Within DFT (r2SCAN), monoclinic BaVAs₂O₈ (C2/m) (under 15 GPa pressure) is found to have an a-axis length of 7.519 Å, a b-axis length of 5.348 Å, a unit-cell edge length c of 7.219 Å, a calculated density of 5.418 g/cm3, a mean NN distance of 1.772 Å and a shortest O–X distance (X in the first shell) of 1.655 Å.

orthorhombic V₄Pd (Fmmm) was studied in MEAM (force field), where its VRH shear modulus G equals 49.32 GPa, its aggregate Young's modulus Y (VRH) equals 134.9 GPa, its Poisson's ratio νH in the Hill approximation equals 0.368, its longitudinal sound speed in the polycrystalline material equals 5.682 km s⁻¹, its polycrystalline transverse sound velocity equals 2.600 km s⁻¹ and its Debye temperature (elastic) equals 360.9 K.

Within DFT (r2SCAN), orthorhombic Hf₂ZrScNb₄ (Cmm2) (ordered, space group Cmm2, 0% unlike pairs) is found to have an a-axis length of 3.370 Å, a b-axis length of 5.057 Å, a unit-cell edge length c of 19.16 Å, a calculated density of 8.797 g/cm3 and a mean NN distance of 2.794 Å.

Within AM05, Ca4AgPd3Zn2 (C2) (remark: doubtful: it includes the strain energy of another functional's geometry) is found to have a heat of formation of -0.53 eV atom⁻¹.

Within PBEsol+DMFT, hexagonal Zr₆MnSn₂ (P-62m) (under 4 GPa pressure) is found to have a maximum PM-phase persistent d-shell moment of 0.381 μB, a largest instantaneous d-shell magnetic moment of 2.019 μB and a quasiparticle mass renormalization of 1.080.

Within hybrid DFT (HSE06), monoclinic La₃AsS₃ (P2₁/m) (uniaxial strain ∥ [001]: +1.6%) is found to have an atomic volume of 29.2 Å³/atom.

Within TASK, rhombohedral CsBiSSe (R3m) (ε_biax = -0.8% in the (0001) plane) is found to have an electron effective mass m* of 0.28 m_0.

Within DFT (r2SCAN), HfVSb (I4/mmm) (-0.5% biaxial strain in the (110) plane) is found to have a N(E) within ~0.2 eV of EF of 0.506 states/eV per atom, a strain energy of 1.025 meV atom⁻¹ and a direction-averaged in-plane stress σip (positive for tension) of -1.759 GPa.

monoclinic Hg₄Se₃S (Pm) was studied in rev-vdW-DF2 (remark: doubtful: the cells may differ in a second way, such as a distortion that only some of them made, so their differences needn't come from the stated change), where its reflectance at 589 nm equals 40.10 %.

tetragonal MnNiZn₆ (I4/mmm) (under 3 GPa pressure) was studied in DFT (r2SCAN), where its relative volume change equals -2.438 %.

PdPt2NiGe2 (P3m1) (+3% uniaxial strain along [1-100]) was studied in DFT (PBEsol), where its N(E) within ~0.2 eV of EF equals 0.419 states/eV per atom, its strain energy equals 5.320 meV atom⁻¹ and its applied uniaxial stress (σ > 0 for tension) equals 3.782 GPa.

Within r2SCAN+D3(BJ), rhombohedral Hf₂VS₆ (R-3) (under 1 GPa pressure) (remark: doubtful) is found to have a N(E) within ~0.2 eV of EF of 0.359 states/eV per atom.

Within DFT (r2SCAN), cubic FeIr₇ (Fm-3m) is found to have an atomic volume of 14.0 Å³/atom.

Within AM05, cubic Zn₃SnO (Pm-3m) (remark: doubtful: it includes the strain energy of another functional's geometry) is found to have a heat of formation of -0.09 eV atom⁻¹.

Within HSE06+D3, tetragonal niobium pentafluoride (P4/n) (under 6 GPa pressure) is found to have a calculated energy band gap of 7.02 eV.

In2CrO6 (I-42m) was studied in DFT (PBEsol), where its mh* (harmonic average over directions) equals 1.811 m_0, its VRH shear modulus G equals 46.99 GPa, its aggregate Young's modulus Y (VRH) equals 127.5 GPa, its second-order elastic constant C11 equals 197.8 GPa and its second-order elastic constant C12 equals 134.7 GPa.